Computed values

At the DFT-HSE06 level, CsCl-type barium sulfide (at 3 gigapascals) shows a calculated minimum direct band gap of 2.424 eV. Experiment gives BaS (phase not stated) at ambient pressure a smallest direct gap of 3.94 eV (2 K, at X).
According to GW (G₀W₀@r2SCAN), Ga2PAs (Cm) (+3% biaxial strain in the (010) plane, other dimensions held) has a calculated minimum direct band gap of 1.532 eV. Experiment gives GaP0.5As0.5 (alloy, F-43m) a smallest direct gap of 2.04 eV (polycrystal, 1e+17 carriers per cm³, 300 K, electroreflectance).
According to DFT-HSE06, Cu₂KPO₄ (I-42m) has a calculated minimum direct band gap of 2.780 eV.
At the DFT-HSE06 level, Na₂H₄AlO₄Cl (P4/nmm) shows a calculated minimum direct band gap of 6.443 eV.
At the HSE06+D3(BJ) level, C₂Cl₁₆Si₆ (P-1) (at 1.5 gigapascals) shows a calculated minimum direct band gap of 5.845 eV.
According to DFT (LDA), C₁₈H₈B₂N₄O₄ (P-1) (at 2 gigapascals) has a calculated minimum direct band gap of 0.762 eV.
At the DFT (LDA) level, C₆I₂N₄S₂ (P2₁/c) (at 6 gigapascals) shows a calculated minimum direct band gap of 0.549 eV.
According to WC, AlIn₄P₃As₂ (I-4m2) has a calculated minimum direct band gap of 0.454 eV.
According to DFT-HSE06, CdLiRbSe₂ (I-4m2) has a calculated minimum direct band gap of 2.513 eV.
At the mBEEF level, C₆H₈Al₂O₄ (P-1) shows a calculated minimum direct band gap of 3.797 eV.
At the r2SCAN+rVV10 level, Ga₅P₂AsSb₂ (I-4m2) shows a calculated minimum direct band gap of 0.645 eV.
At the DFT-HSE06 level, Li3Bi (P63/mmc) shows a calculated minimum direct band gap of 1.413 eV.
According to DSH, C₆H₂Cl₂O₄ (P2₁/c) (at 1.5 gigapascals) has a calculated minimum direct band gap of 2.997 eV.
According to DFT-PBEsol, Rb₂SiH₆ (Fm-3m) ((111) in-plane biaxial strain of -3%) has a calculated minimum direct band gap of 2.514 eV.
According to DFT-HSE06, Al6Si5 (R-3c) (+2% uniaxial strain along [0001]) has a calculated minimum direct band gap of 1.224 eV, a hole effective mass (harmonic mean over directions) of 0.346 mₑ, a strain energy Es of 3.777 meV/atom and an applied uniaxial stress (σ > 0 for tension) of 3.176 GPa.
At the sX-LDA level, CdPbSe₂ (Pmmn) shows a calculated minimum direct band gap of 1.171 eV.
At the GW (G₀W₀@HSE06) level, CH4N2O (Pnma) shows a calculated minimum direct band gap of 8.371 eV.
At the M06-SX level, silicon diselenide (P-3m1) ((0001) in-plane biaxial strain of +2.25%) shows a calculated minimum direct band gap of 2.017 eV and a hole effective mass (harmonic mean over directions) of 0.373 mₑ.
At the r2SCAN0 level, Ca2Cu2ZnO2S2 (I4/mmm) shows a calculated minimum direct band gap of 3.531 eV.
According to DD-r2SCANH, Mg₂CaSrAg₂Si₂N₆ (C2) has a calculated minimum direct band gap of 3.041 eV.
At the r2SCAN0 level, Sc3Ga2Al2N7 (R3m) (+2.4% uniaxial strain along [11-20]) shows a calculated minimum direct band gap of 3.500 eV.
According to M06-SX, Pt₂TiS₅Se (P3m1) (+2% equibiaxial strain in (0001), other strain components zero) has a calculated minimum direct band gap of 1.239 eV.
At the evGW@r2SCAN level, InBrI2 (P-1) (at 4 GPa) shows a calculated minimum direct band gap of 2.777 eV.
At the GLLB-SC level, C₁₈H₁₂F₄ (P-1) (-1% uniaxial deformation along [010]) shows a calculated minimum direct band gap of 2.513 eV.